We ran optB88-vdW//rev-vdW-DF2 on cyclo[C(CH2)CHCHCHCH]* + O* → cyclo[C(CH)CHCHCHCH]* + OH* on Rh(211) (remark: not checked against measurements) and found that its energy of reaction with all species adsorbed separately is 0.31 eV.

We ran ωB97M-V//ωB97X-D3(BJ) on gas-phase fragmentation of the InF2Br⁻ anion to InFBr⁻ and atomic fluorine (remark: not checked against measurements) and found that its dissociation energy at 0 K is 3.61 eV.